Simulation summary

W4SeS7, neutral S vacancy (site 2 of 3) in a sheet, 36-atom cell by r2SCAN (remark: doubtful) => electron affinity 4.49 eV
Ag<sub>2</sub>Al<sub>3</sub>, slab model of the (001) surface, ca. 10 Å thick, in the ordered crystal's own setting, outermost Al sites occupied by In by PBE => work function 4.05 eV
delafossite copper indium oxide, neutral copper vacancy (V<sub>Cu</sub>), periodic cell with 28 atoms by PBEsol => mean radial displacement of the defect's first coordination shell (positive outward) 0.010 Å, largest host-atom relaxation distance 0.097 Å
BP (boron monophosphide) (R3m), silicon-for-phosphorus substitution (Si<sub>P</sub>), 1 out of 25 by LDA (remark: doubtful: it includes the strain energy of another functional's geometry) => substitutional energy 1.46 eV
CoNiSi (F-43m) by PBE => magnetic moment 0.45 Bohr magnetons per atom
Zr<sub>2</sub>NC (R-3m), (11-20) slab, t<sub>film</sub> = 6.5 Å by PBEsol => surface energy 3.22 J/m²
Ga2SeS, neutral Ga vacancy (next to 1 Ga and 3 Se) in a sheet, 36-atom cell by PBE => maximum atom-resolved spin moment 0.137 Bohr magnetons
MgSn<sub>5</sub>O<sub>6</sub> (Pmm2), atomically thin sheet, layer count 1 by r2SCAN+rVV10 (remark: doubtful) => valence band maximum below the vacuum level 5.76 eV
SnGeSi<sub>2</sub>C<sub>4</sub> (Pm) by PBEsol => volume 12.1 Å3/atom
Ba<sub>2</sub>Cu<sub>2</sub>PSb (P-6m2), germanium-for-antimony substitution (Ge<sub>Sb</sub>), 1 out of 4 by PBEsol => average DOS within approximately ±0.4 eV of the Fermi level 0.269 states/eV per atom
ordered Ta<sub>0.5</sub>Nb<sub>0.5</sub>P (Imm2), (100) slab, t<sub>film</sub> = 5.0 Å by PBEsol => nearest-neighbor distance averaged over all atoms 2.441 Å, distance between the top and bottom atomic planes of the slab 3.351 Å, minimum atomic pair distance r<sub>min</sub> 2.362 Å
C54 TiSi2 (Fddd), (001) surface, 8.4 Å film by optB86b-vdW => average DOS within approximately ±0.2 eV of the Fermi level 0.714 states/eV per atom